When VMn2Co3 in Cmmm is calculated with r2SCAN meta-GGA, the V 3d PDOS per atom integrated over occupied states is 3.9, the occupied V 3d band center relative to the Fermi level is -2.61 eV, the Mn 3d PDOS per atom integrated over occupied states is 5.7, the occupied Mn 3d band center relative to the Fermi level is -2.38 eV, the Co 3d PDOS per atom integrated over occupied states is 7.8 and the occupied Co 3d band center relative to the Fermi level is -2.36 eV.
We ran r2SCAN meta-GGA on Sc3Ga2Al in Cmmm and found that its unscreened plasma frequency is 3.53 eV, its rms Fermi velocity ⟨v_F²⟩^(1/2) is 4.78 ×10⁵ m/s, its ρ·λ is 20.4 ×10⁻¹⁶ Ω m², its ħω_p,min is 3.43 eV, its largest intraband plasma frequency is 3.58 eV and its ρ × λ (best axis) is 19.6 ×10⁻¹⁶ Ω m².
When Al$_2$InSe$_6$Sn in C2/c, monoclinic is calculated with r2SCAN+rVV10, the In-5s N(E$_F$) per eV per In atom is 0.033, the In-5p N(E$_F$) per eV per In atom is 0.014, the Al-3p N(E$_F$) per eV per Al atom is 0.065, the Sn-5s N(E$_F$) per eV per Sn atom is 0.60, the Sn-5p N(E$_F$) per eV per Sn atom is 0.040 and the Se-4p N(E$_F$) per eV per Se atom is 0.21.
We ran r2SCAN meta-GGA on AgInZr$_4$ in Cmmm, orthorhombic and found that its density of states at the Fermi energy is 0.96 per eV per atom.